| compound | system | functional | remark | harmonic wavenumber [cm-1] |
|---|---|---|---|---|
| Q³ α-cristobalite SiO2(101) surface (4.9 SiOH nm⁻²) | gain peak (mostly the Si-O stretch of O bonded to Al and Si) in the infrared difference spectrum (after less before, reacting groups only, field normal to the surface, 20 cm-1 line width) of the step O-SiMe3* + AlCl3 → O-AlCl2* + SiMe3Cl (earlier: SiMe3(NMe2) binds at O-H and loses NMe2 as HNMe2), cell covering 1.6 square nanometres | r2SCAN+rVV10 | such values missed their lab check in r2SCAN+rVV10; the product may have lower forms | 1127 |